DFT results

When the Rb2K3AuAs2(0001) surface in P63/mmc is calculated with r2SCAN meta-GGA, the adsorption energy of H by r2SCAN is 0.29 eV, the adsorption energy of O by r2SCAN is -0.05 eV and the adsorption energy of H less that of O by r2SCAN is 0.35 eV.

When the Mn4Fe3Al(001) surface in Immm is calculated with r2SCAN meta-GGA, the adsorption energy of H by r2SCAN is -0.846 eV, the adsorption energy of CO by r2SCAN is -2.26 eV and the adsorption energy of H less that of CO by r2SCAN is 1.42 eV.

When MgHf5N6 in C2/m (slab: large) is calculated with r2SCAN meta-GGA, the adsorption energy of H by r2SCAN is -0.69 eV.

We ran r2SCAN meta-GGA on HfZr3 in P63/mmc (remark: −0.82 eV and −1.09 eV on other faces) and found that its adsorption energy of H by r2SCAN is -1.21 eV.

When the MgRhGe(001) surface in P4/nmm is calculated with r2SCAN meta-GGA, the adsorption energy of H by r2SCAN is 0.03 eV, the adsorption energy of CH3 by r2SCAN is 0.49 eV and the adsorption energy of H less that of CH3 by r2SCAN is -0.46 eV.

When the IrBiSb(100) surface in P21/c is calculated with r2SCAN meta-GGA, the adsorption energy of H by r2SCAN is -0.52 eV, the adsorption energy of S by r2SCAN is -0.25 eV and the adsorption energy of H less that of S by r2SCAN is -0.27 eV.

We ran r2SCAN meta-GGA on the PrNiGe2(110) surface in Cmcm (slab: large) and found that its adsorption energy of H by r2SCAN is -0.279 eV.

When the Mn3Fe2Ge3(0001) surface in P63/mcm is calculated with r2SCAN meta-GGA, the adsorption energy of H by r2SCAN is -0.491 eV, the adsorption energy of CO by r2SCAN is -1.46 eV and the adsorption energy of H less that of CO by r2SCAN is 0.96 eV.

When the Cu4Te5Se(100) surface in Pmmn is calculated with r2SCAN meta-GGA, the adsorption energy of H by r2SCAN is 0.25 eV, the adsorption energy of S by r2SCAN is 0.19 eV and the adsorption energy of H less that of S by r2SCAN is 0.06 eV.

When the (112) surface of YCo2GeC in Cmcm is calculated with r2SCAN meta-GGA, the adsorption energy of H by r2SCAN is -1.046 eV, the adsorption energy of CO by r2SCAN is -2.63 eV and the adsorption energy of H less that of CO by r2SCAN is 1.59 eV.

When the Pd2Pt3(105) surface in I4/mmm (slab: large) is calculated with r2SCAN meta-GGA, the adsorption energy of H by r2SCAN is -0.63 eV, the adsorption energy of S by r2SCAN is -2.019 eV and the adsorption energy of H less that of S by r2SCAN is 1.39 eV.

When the La2Ag3(010) surface in Cmcm is calculated with r2SCAN meta-GGA, the adsorption energy of H by r2SCAN is -0.61 eV.

We ran r2SCAN meta-GGA on Mg4Ag5In in P4/mmm and found that its adsorption energy of H by r2SCAN is -0.009 eV, its adsorption energy of CO by r2SCAN is -0.39 eV and its adsorption energy of H less that of CO by r2SCAN is 0.38 eV.

When the NiPt8(301) surface in I4/mmm is calculated with r2SCAN meta-GGA, the adsorption energy of H by r2SCAN is -0.55 eV, the adsorption energy of O by r2SCAN is 0.96 eV and the adsorption energy of H less that of O by r2SCAN is -1.51 eV.

We ran r2SCAN meta-GGA on the (20-1) surface of KV5Se8 in Cm and found that its adsorption energy of H by r2SCAN is 0.59 eV.

When Hf8C4N3 in C2/m is calculated with r2SCAN meta-GGA, the adsorption energy of H by r2SCAN is -0.716 eV.

We ran r2SCAN meta-GGA on the K2InBi(110) surface in Pbcm and found that its adsorption energy of H by r2SCAN is 0.09 eV, its adsorption energy of OH by r2SCAN is -0.88 eV and its adsorption energy of H less that of OH by r2SCAN is 0.97 eV.

We ran r2SCAN meta-GGA on the Ta4C3N(100) surface in Pm-3m and found that its adsorption energy of H by r2SCAN is -0.35 eV, its adsorption energy of N by r2SCAN is -0.32 eV and its adsorption energy of H less that of N by r2SCAN is -0.02 eV.

We ran r2SCAN meta-GGA on the (100) surface of NiRhTe4 in C2/m and found that its adsorption energy of H by r2SCAN is 0.37 eV, its adsorption energy of O by r2SCAN is 1.63 eV and its adsorption energy of H less that of O by r2SCAN is -1.26 eV.

When the LaCoGe(001) surface in P4/nmm is calculated with r2SCAN meta-GGA, the adsorption energy of H by r2SCAN is -0.013 eV, the adsorption energy of CO by r2SCAN is -0.90 eV and the adsorption energy of H less that of CO by r2SCAN is 0.88 eV.

When the Nb4SiC2(130) surface in Cmcm is calculated with r2SCAN meta-GGA, the adsorption energy of H by r2SCAN is -1.24 eV.

We ran r2SCAN meta-GGA on the (110) surface of Ti2TaNb in Fm-3m (slab: large) and found that its adsorption energy of H by r2SCAN is -1.085 eV.

When the Gd2InGe2(100) surface in P4/mbm is calculated with r2SCAN meta-GGA, the adsorption energy of H by r2SCAN is -0.45 eV, the adsorption energy of N by r2SCAN is -0.83 eV and the adsorption energy of H less that of N by r2SCAN is 0.375 eV.

When Zr3Si in P42/n is calculated with r2SCAN meta-GGA (remark: −1.43 eV on another face), the adsorption energy of H by r2SCAN is -1.16 eV.

When the CaCu9Ga4(001) surface in I4/mcm (slab: large) is calculated with r2SCAN meta-GGA, the adsorption energy of H by r2SCAN is -0.195 eV.

When the Cu3(AsO4)2(001) surface in P-1 is calculated with r2SCAN meta-GGA, the adsorption energy of H by r2SCAN is -1.08 eV.

We ran r2SCAN meta-GGA on the YPt2Si(101) surface in Pnma and found that its adsorption energy of H by r2SCAN is -0.56 eV, its adsorption energy of OOH by r2SCAN is 1.675 eV and its adsorption energy of H less that of OOH by r2SCAN is -2.24 eV.

When the FeNi7(111) surface in Fm-3m is calculated with r2SCAN meta-GGA, the adsorption energy of H by r2SCAN is -0.61 eV, the adsorption energy of S by r2SCAN is -2.17 eV and the adsorption energy of H less that of S by r2SCAN is 1.56 eV.

When Zr5Sn3O in P63/mcm is calculated with r2SCAN meta-GGA, the adsorption energy of H by r2SCAN is -1.22 eV.

We ran r2SCAN meta-GGA on the (210) face of florenskyite (TiFeP) and found that its adsorption energy of H by r2SCAN is -0.83 eV, its adsorption energy of N by r2SCAN is -0.89 eV and its adsorption energy of H less that of N by r2SCAN is 0.06 eV.

We ran r2SCAN meta-GGA on the ε-Cu3Sb(100) surface in Pmmn (slab: large) and found that its adsorption energy of H by r2SCAN is -0.34 eV.

We ran r2SCAN meta-GGA on the BaRu2O6(0001) surface in P-31m (slab: large) and found that its adsorption energy of H by r2SCAN is -0.95 eV, its adsorption energy of CH3 by r2SCAN is 0.34 eV and its adsorption energy of H less that of CH3 by r2SCAN is -1.29 eV.